Computed values

complex of Ta(N(CH3)2)4(HCOO) with HN(CH3)2 formed in the gas-phase protolysis of Ta(N(CH3)2)5 by HCOOH, singlet state by ωB97X-D3(BJ) -> H-N internuclear distance for the bond formed in going from reactants to products 1.03 Å, Mayer bond index of the H-N bond that the reaction creates 0.90
InSb (F-43m) with Ge replacing 3.12% of the In atoms (4.5×10²⁰ cm⁻³), non-SOC calculation, ordered array of charge-neutral dopants, undoped r2SCAN+rVV10 cell parameters by HSE06 on r2SCAN geometries (remark: not checked against measurements) -> EF relative to the CB edge (undoped host, rigid bands, equal number of added electrons) 0.979 eV, g(EF) of the undoped host in the rigid-band model at equal electron concentration 2.5e+21 per eV per cm³
monoclinic HfO2 [P2_1/c, No. 14], (In_Hf–Lu_Hf) defect complex, charge -1, spin 1/2, about C1 symmetry, nucleus: O with 1 Hf at 2.10 Å, 1 Lu at 2.23 Å and 1 In at 2.28 Å, with the most spin by DFT-HSE06 (remark: this charge is never the stable one) -> spin-up minus spin-down p occupation in the atom's PAW sphere 0.667 electrons
adsorbed AlH2I on the Al-terminated ZrAl3(110) slab in the D0₂₃ structure by optB88-vdW//rev-vdW-DF2 (remark: the same calculation in rev-vdW-DF2 missed its lab check on binding energies) -> harmonic Gibbs free energy of adsorption at 10 Pa and 200 °C -0.91 eV, harmonic Gibbs free energy of adsorption at 10 Pa and 300 °C -0.64 eV, harmonic Gibbs free energy of adsorption at 10 Pa and 400 °C -0.38 eV
3C-SiC, vacancy-assisted diffusion of substitutional Al on Si sites, path: the lowest for long-range travel, charge -1 by DFT-PBEsol (remark: a change of spin could lower the barrier; the pair may not be bound; not checked against measurements) -> activation energy for migration 5.62 eV, ΔVm (> 0 if the migration barrier rises under compression) 10.7 Å3, dE_m/dε for in-plane biaxial strain, (001) plane (ε > 0 in tension, min. over orientations) -331 meV/%, strain derivative of the migration barrier for biaxial strain in the (001) plane (tensile positive), maximum over orientations 70 meV/%, min. dE_m/dε over orientations (uniaxial stress ∥ [110], tensile ε > 0) -177 meV/%, maximum strain derivative of the migration barrier over orientations, uniaxial stress along [110] (tensile strain positive) 82 meV/%
As substitutional for Si at the C11b MoSi2 (211) twin boundary, Si substitutional site, 2.0 Å off the boundary plane, 1 solute/0.85 nm² by DFT-r2SCAN (remark: not checked against measurements) -> E_seg vs. substitutional solute in bulk MoSi2 (E_seg < 0: segregation favored) 0.12 eV
orthorhombic Sb2Se3 [Pnma], interstitial K by r2SCAN+rVV10 -> Bader charge of the K atom in charge state +1 0.73 e
dissociation of adsorbed MoO2I2 into adsorbed MoO2I and I on B-precovered Mo(321) (16.2 B atoms per nm²), surface cell area 1.11 nm² by harmonic transition-state theory on rev-vdW-DF2 (remark: this method missed its lab check on clean surfaces' barriers; it may split as it lands; the search may have missed a lower arrangement of the layer; no saddle was found on the path; may be too fast, as any rise to the separated fragments isn't counted) -> log10 of the rate constant of the forward reaction in s⁻¹ at 200 °C 11.8, log10 of the rate constant of the forward reaction in s⁻¹ at 300 °C 12.2, log10 of the rate constant of the forward reaction in s⁻¹ at 400 °C 12.4
amorphous indium gallium oxide with an atomic In:Ga ratio of 2:1, O atom (bonded to 2 In and 1 Ga; 3.97 Å from the defect) at an O vacancy (charge +2; the missing O was bonded to 4 In; nearest metals In at 2.2 Å, In at 2.3 Å, In at 2.3 Å, In at 2.5 Å and In at 3.6 Å) by DFT-r2SCAN (remark: not checked against measurements; a learned potential made the glass; without the cell's charged background, about 0.2 eV higher per unit of positive charge; with the core hole its sign may differ) -> O 1s binding energy shift without final-state effects, relative to the O average in the defect-free film 0.14 eV, initial-state chemical shift of the O 1s XPS binding energy from the same atom's defect-free value -0.13 eV
GaAs, Ti_i defect, net magnetization 2 μB (q = +2), 3 μB (q = +1) by DD-r2SCAN -> mass-weighted lattice relaxation ΔQ between the +2 and +1 charge states 1.66 amu^½ Å, maximum atomic displacement between charge states +2 and +1 0.10 Å
zinc-blende SiGe [F-43m], Ga on Si's site next to Ga on Si's site, an ordered alloy, charge -1, spin 1/2, about C2v symmetry, nucleus: Si with 4 Ge at 2.40 Å, 9.92 Å from the atom with the most spin, mean of 2 alike by DD-PBE0 on HSE06 geometries (remark: the cell is far too small for this state; the isotropic part lacks core polarization) -> isotropic HFCC of ²⁹Si -0.57 MHz, ²⁹Si dipolar hyperfine coupling T (A∥ = a_iso + 2T) -1.77 MHz
gaseous Ti(vinyl)4, name: tetravinyltitanium by G0W0@ωB97X-D3(BJ)//ωB97X-D3(BJ) (remark: not checked against measurements) -> binding energy of occupied level 1, counted from the highest, with levels of like energy grouped 9.5 eV, binding energy of occupied level 2, counted from the highest, with levels of like energy grouped 9.6 eV, binding energy of occupied level 3, counted from the highest, with levels of like energy grouped 9.8 eV, binding energy of occupied level 4, counted from the highest, with levels of like energy grouped 9.9 eV, binding energy of occupied level 5, counted from the highest, with levels of like energy grouped 10.3 eV, binding energy of occupied level 6, counted from the highest, with levels of like energy grouped 13.6 eV
reaction Ta(N(CH3)2)5(g) + (CH3)3CNH2(g) → TaN(s) + CH3C(CH2)CH3(g) + 5/2 C2H2(g) + 5 HCN(g) + 23/2 H2(g) by r2SCAN+rVV10//rev-vdW-DF2 (remark: this method missed its lab check, putting depositions too far uphill) -> reaction energy (electronic) 19.48 eV, reaction free energy at 200 °C with each gas at 1 bar 4.39 eV, reaction free energy at 300 °C with each gas at 1 bar 1.88 eV, reaction free energy at 400 °C with each gas at 1 bar -0.66 eV
Nb [Im-3m, No. 229], interstitial oxygen atom at the 71° 1/2⟨111⟩ dislocation (mixed character), 1/2⟨111⟩(110) slip system, dislocation line along ⟨111⟩, one defect every 8.5 Å along the dislocation by DFT-PBEsol -> nearest-neighbor distance of O in the bulk 2.03 Å, net charge on the oxygen atom from Löwdin population analysis, in the bulk -0.52 e
Rh [Fm-3m, No. 225], step kink (step edge ∥ [1-10]) on the (110) surface, derived from the unreconstructed high-index (15 17 -3) face with one kink every 8.0 Å and 10.1 Å wide terraces by RPBE on rescaled PBEsol geometries (remark: the same calculation in r2SCAN+rVV10 missed its lab check; not converged with the slab's thickness or the k-mesh) -> average thermal kink spacing estimated at 25 °C for non-interacting kinks 1300 nm, average thermal kink spacing estimated at 200 °C for non-interacting kinks 43 nm, average thermal kink spacing estimated at 400 °C for non-interacting kinks 8.0 nm
(0001) surface of AlN, hydrogen-terminated away from the reaction site, reaction Ga(C2H5)3(g) + NH2* → NH(Ga(C2H5)2)* + C2H6(g) (exchange with a surface group; the two bonds swap partners) at a surface Al atom, H-covered to 0.75 monolayer, next to an H-covered Al, 1.00 nm² periodic surface cell by r2SCAN+rVV10 (remark: not checked against measurements; a higher saddle may lie on the way; a lower path may exist; the saddle covers only a later part of the step; the saddle covers only part of the step; the saddle may be that of another motion; the surface rearranged as it relaxed) -> reverse reaction barrier measured from an intermediate 1.84 eV
C-type Dy<sub>2</sub>O<sub>3</sub>, Co atom occupying a Dy lattice site, Wyckoff site 8a, coordination number 6 with O ligands, mean distance 2.28 Å, each chemical potential equal to the energy per atom of the pure element by DFT-HSE06 (remark: a hybrid suits this metal reservoir poorly; the guest's 4f shell is frozen; not checked against measurements) -> formation energy (charge -2, Fermi level at VBM) 14.34 eV
monoclinic ZrO2 [P2_1/c, No. 14], Tc_Zr defect, total magnetization (μB): 2 for q = -3, 1 for q = -4, metastable minimum for q = -4 by DFT-r2SCAN (remark: one charge is never the lowest (negative U); the spin is unsure; one charge would lose its carrier to a band) -> mass-weighted lattice relaxation ΔQ between the -3 and -4 charge states 3.94 amu^½ Å, maximum atomic displacement between charge states -3 and -4 0.29 Å
In2O3:I (Ia-3, [I] = 9.5×10²⁰ cm⁻³, 2.08% of O sites), neutral dopants on a regular lattice, r2SCAN cell of the dopant-free crystal, SOC off by LAK on r2SCAN geometries (remark: the same calculation in HSE06 missed its lab check) -> calculated electron-induced band gap change in the pristine host (jellium model, equal carrier density) -0.006 eV, increase in the absorption threshold energy on adding the same number of electrons to the undoped host in jellium 1.180 eV, optical effective mass of the undoped host with the same number of electrons added in a jellium background 0.392 m0, unscreened free-carrier plasma energy of the undoped crystal with as many electrons and a uniform neutralising background 1.83 eV
silver (111) surface, bare before adsorption, with 3.5 × 10¹⁴ Br atoms/cm² adsorbed, reaction HBr(g) → Br(surface) + 1/2 H2(g), 0.86 nm² surface cell by RPBE//r2SCAN+rVV10 (remark: r2SCAN+rVV10 missed its lab check) -> mean ΔE_rxn from zero up to this coverage -0.69 eV
one B atom on free-standing single-layer 1H-MoS2 bearing one top-face O-for-S substitution by HSE06-D3(BJ) on r2SCAN+rVV10 geometries (remark: barely checked against measurements; a lower state that displaces an atom of the sheet isn't counted) -> E_ads at the preferred site (vs. isolated atom, > 0 if bound) 3.34 eV, ΔE_trap at the deepest site (relative to a pristine-sheet adatom, negative if trapped) -0.39 eV
a regular As-As bond near the interface of Al2O3 on As-terminated In0.5Ga0.5As(001), 1.2 Å into the In0.5Ga0.5As from interface 1, the upper As-terminated (001) face of In0.5Ga0.5As against Al2O3, total charge 0, reaction: among the atoms of As-As + NH3, a step that breaks As-Al, O-Al and N-H and forms As-H by r2SCAN+rVV10 (remark: one path at one site in one model; the reactants have a lower arrangement; the products have a lower arrangement; not checked against measurements) -> reaction energy, ΔE 0.15 eV
tetragonal (P42/nmc) Hf0.5Zr0.5O2 with Ga on 12.5% of the cation sites and compensating vacancies on 3.12% of the O sites, clamped to the polar phase's (001) plane at +2% biaxial strain, in its own lowest orientation, one quasi-random Hf14Zr14Ga4O62 cell by HSE06 on r2SCAN+rVV10 geometries (remark: not checked against measurements; the polar phase is strongly distorted; the tetragonal cell is distorted, and is tetragonal only on average) -> ΔE_HOMO relative to the polar Pca2_1 film, aligned at the anions -0.05 eV, ΔE_CBM vs polar Pca21 film (anion alignment) -0.03 eV
ZrSiO4 [I41/amd], Al on Si's site next to P on Si's site, in its lowest form at each charge by DD-r2SCAN (remark: the supercell may bias an open shell's anisotropy; not checked against measurements) -> linear strain dependence of the formation energy under in-plane biaxial tension on (001), defect charge +1, Fermi level pinned at the valence band edge -58 meV/%, strain derivative of the defect formation energy for uniaxial stress along [100] (tensile strain positive), charge state +1, EF at the VBM, minimum over defect orientations -67 meV/%, max. dE_f/dε over orientations (uniaxial stress ∥ [100], tensile ε > 0, q = +1, EF = E_VBM) 12 meV/%
bare W(110), ordered monolayer of the phosphonic acid C6H2F5O3P (R-PO(OH)2 → RPO3H* + ½ H2, R = pentafluorophenyl), 3.54 molecules per nm², 2 per cell by optB88-vdW on rev-vdW-DF2 geometries (remark: this kind of calculation missed its lab check; such changes were mostly too negative; noisy by about 0.05 eV) -> ΔΦ -1.11 eV
Ge, (Si_Ge–F_i) defect complex, most favourable atomic arrangement for each defect charge by DFT-HSE06 -> Ω_rel for q = +1 with EF at the valence-band maximum 15.1 Å3, relaxation volume of the defect with charge +1, electron chemical potential at the CBM 23.3 Å3, linear strain dependence of the formation energy under in-plane biaxial tension on (001), defect charge +1, Fermi level pinned at the valence band edge -89 meV/%, strain derivative of the defect formation energy for uniaxial stress along [110] (tensile strain positive), charge state +1, EF at the VBM, minimum over defect orientations -84 meV/%, max. dE_f/dε over orientations (uniaxial stress ∥ [110], tensile ε > 0, q = +1, EF = E_VBM) -3 meV/%
anatase TiO2 co-doped with 1 Sc substituting for Ti and 1 interstitial Li per 16 formula units, lowest-energy arrangement found, stress-free, space group Pmm2, ideal anatase cell axes with a ≤ b, single domain at 0 K and fixed strain by DFT-PBEsol (remark: the same calculation in r2SCAN+rVV10 missed its lab check) -> Tr(ε_static)/3 77.3, static relative permittivity along the a axis 113, static dielectric tensor component εbb 91.2, εc(0) 28.1
polar Pca2₁ phase of ZrO2 with 6.25 cat.% Sn, -2% biaxially strained (111) film, disorder represented by a single Zr30Sn2O64 SQS, concerted polarization flip via Pbcm as the oxygens pass between cations from one side of their plane to the other by HSE06 on r2SCAN+rVV10 geometries (remark: not checked against measurements) -> polarization reversal barrier 144.3 meV per formula unit
GaP (space group F-43m) doped with Sn to 1.5×10²¹ cm⁻³ (6.25% substitution of Ga), neutral dopants on a regular lattice, r2SCAN cell of the dopant-free crystal, SOC off by TASK on r2SCAN geometries (remark: the same calculation in HSE06 missed its lab check) -> calculated doping-induced change in the separation of the host-like conduction and valence band edges -0.141 eV
the reaction IrO(chd)* → IrO* + chd* on Ir(111), chd: 1,3-cyclohexadiene by harmonic transition-state theory on r2SCAN+rVV10//rev-vdW-DF2 (remark: the same calculation in rev-vdW-DF2 missed its lab check on barriers; an adsorbate's ring lies on the surface, and has nearly left its metal) -> log10 of the rate constant of the forward reaction in s⁻¹ at 200 °C -4.3, log10 of the rate constant of the forward reaction in s⁻¹ at 300 °C -1.4, log10 of the rate constant of the forward reaction in s⁻¹ at 400 °C 0.6
Fe(001)/P4mm-KNbO3(001)/Fe(001) junction in short circuit, abrupt interfaces, bcc Fe metal strained to match a single-domain, NbO2-terminated film of 17 cation planes by r2SCAN+rVV10 (remark: not checked against measurements; sensitive to the k-mesh; carriers spilled into the film in r2SCAN+rVV10, so barriers and fields reflect a pinned band edge, not the interface) -> internal electric field along the film normal (positive along the polarization) -2.7 MV/cm
CdSe [P6_3mc, No. 186], fluorine on a selenium site at an I2-type (0001) stacking fault, q = +1 by PBEsol on r2SCAN geometries (remark: not checked against measurements) -> dopant segregation energy at the site closest to the fault plane, taken from the side of the polar fault with the lower dopant energy, negative values meaning segregation is favored 0.048 eV, dopant segregation energy at the most favorable site near the fault, taken from the side of the polar fault with the lower dopant energy, negative values meaning segregation is favored 0.000 eV